{"compound": "triclinic CsGeNbS5", "space_group": "P-1", "method": "r2SCAN+rVV10 shifted to the HSE06 gap", "computed excess of the optical onset over the energy gap [eV]": 0.00, "direct-transition absorption onset at α = 10 × 10⁴ cm⁻¹ [eV]": 1.83, "589 nm absorption coefficient due to k-conserving transitions [per μm]": 11, "photovoltaic efficiency limit of a 0.5 μm film from direct optical transitions [%]": 29.7}
{"compound": "Rb2KGaBi2", "space_group": "Ibam", "method": "r2SCAN+rVV10 shifted to the HSE06 gap", "computed excess of the optical onset over the energy gap [eV]": 0.16, "direct-transition absorption onset at α = 10 × 10⁴ cm⁻¹ [eV]": 1.32, "589 nm absorption coefficient due to k-conserving transitions [per μm]": 29, "photovoltaic efficiency limit of a 0.5 μm film from direct optical transitions [%]": 17.4}
{"compound": "Ba3Bi2O", "space_group": "Pbam", "method": "r2SCAN shifted to the HSE06 gap + spin-orbit coupling", "computed excess of the optical onset over the energy gap [eV]": 0.18, "direct-transition absorption onset at α = 10 × 10⁴ cm⁻¹ [eV]": 1.34, "589 nm absorption coefficient due to k-conserving transitions [per μm]": 20, "photovoltaic efficiency limit of a 0.5 μm film from direct optical transitions [%]": 9.6}
{"compound": "triclinic C8H10O4", "space_group": "P-1", "method": "r2SCAN+rVV10 shifted to the HSE06 gap", "computed excess of the optical onset over the energy gap [eV]": 0.01, "direct-transition absorption onset at α = 10 × 10⁴ cm⁻¹ [eV]": 3.46, "589 nm absorption coefficient due to k-conserving transitions [per μm]": 0.00, "photovoltaic efficiency limit of a 0.5 μm film from direct optical transitions [%]": 1.6}
{"compound": "monoclinic LiNaSiAs2", "space_group": "C2/m", "method": "r2SCAN shifted to the HSE06 gap", "computed excess of the optical onset over the energy gap [eV]": 0.31, "direct-transition absorption onset at α = 10 × 10⁴ cm⁻¹ [eV]": 2.39, "589 nm absorption coefficient due to k-conserving transitions [per μm]": 3.5, "photovoltaic efficiency limit of a 0.5 μm film from direct optical transitions [%]": 14.7}
{"compound": "monoclinic VTl2Se2F", "space_group": "P2_1/m", "method": "r2SCAN shifted to the HSE06 gap", "computed excess of the optical onset over the energy gap [eV]": 0.11, "direct-transition absorption onset at α = 10 × 10⁴ cm⁻¹ [eV]": 1.62, "589 nm absorption coefficient due to k-conserving transitions [per μm]": 33, "photovoltaic efficiency limit of a 0.5 μm film from direct optical transitions [%]": 29.9}
{"compound": "K2HgGeBr6", "space_group": "R3", "method": "r2SCAN+rVV10 shifted to the HSE06 gap", "computed excess of the optical onset over the energy gap [eV]": 0.80, "direct-transition absorption onset at α = 10 × 10⁴ cm⁻¹ [eV]": 2.11, "589 nm absorption coefficient due to k-conserving transitions [per μm]": 0.00, "photovoltaic efficiency limit of a 0.5 μm film from direct optical transitions [%]": 11.1}
{"compound": "tetragonal CoCuYBaO5", "space_group": "P4/nmm", "method": "r2SCAN+U shifted to the HSE06 gap", "computed excess of the optical onset over the energy gap [eV]": 0.34, "direct-transition absorption onset at α = 10 × 10⁴ cm⁻¹ [eV]": 3.08, "589 nm absorption coefficient due to k-conserving transitions [per μm]": 0.00, "photovoltaic efficiency limit of a 0.5 μm film from direct optical transitions [%]": 6.0}